Computed values

| formula | case | method | remark | segregation energy from substitutional solution in the NiAl bulk (negative when the solute is bound) [eV] |
|---|---|---|---|---|
| NiAl (CsCl prototype), Σ3 (112)[1$\bar{1}$0] symmetric tilt grain boundary, Ta on Ni site | Ni substitutional site, 1.3 Å off the boundary plane, 1 solute/0.80 nm² | DFT-r2SCAN | not checked against measurements | -0.56 |